First-principles data

According to HSE06, Ge on Zr's site next to Ge on Zr's site in monoclinic ZrO2 (space group P21/c) (charge +1, spin 1/2, about Ci symmetry, nucleus: Zr with 7 O at 2.04 to 2.29 Å, 4.81 Å from the atom with the most spin, mean of 2 alike) (remark: the isotropic part is numerically unsure by about 3 MHz; the isotropic part lacks core polarization) has an isotropic ⁹¹Zr hyperfine coupling a of 0.64 MHz.